| Crystal | Method | Remark | Harmonic-oscillator adsorption free energy at 10 Pa, 200 °C [eV] | Harmonic-oscillator adsorption free energy at 10 Pa, 300 °C [eV] | Harmonic-oscillator adsorption free energy at 10 Pa, 400 °C [eV] |
|---|---|---|---|---|---|
| (CH3)3CNH2 on Mo(321) | rev-vdW-DF2 | this method missed its lab check on binding energies | -0.22 | 0.04 | 0.31 |